| compound | space group | method | result |
|---|---|---|---|
| La6 Pd1 Zn1 | I4/mmm, No. 139 | r2SCAN | mean La Bader volume 32.6 Å3; mean Pd Bader volume 31.5 Å3; mean Zn Bader volume 27.4 Å3 |
| Na4 Pa1 S8 U3 | R$\bar{3}$m, No. 166 | r2SCAN | mean Na Bader volume 9.3 Å3; mean Pa Bader volume 20.9 Å3; mean U Bader volume 21.4 Å3; mean S Bader volume 31.5 Å3 |